| crystal | space group | case | functional | result |
|---|---|---|---|---|
| InMg5 | P4/mmm | - | DFT (PBEsol) | volume per atom 22.6 Å3/atom |
| Ba2 In3 Mg1 | No. 8 | biaxial ε_∥ = -1.5%, (001) plane | HISS | DOS within ~0.2 eV of E_F 0.391 states/eV per atom; strain energy 3.663 meV/atom; direction-averaged in-plane stress σ_ip (positive for tension) -1.212 GPa |
| KRb3Cl4F4 | Amm2 | - | r2SCAN meta-GGA | wavenumber of the lowest-lying optical phonon at the Brillouin zone centre (negative if imaginary) 46.93 cm⁻¹ |
| As3 Ga1 In4 P2 | No. 160 | at a pressure of 2 GPa | DFT (PBEsol) | wavenumber of the lowest-lying optical phonon at the Brillouin zone centre (negative if imaginary) 31.47 cm⁻¹ |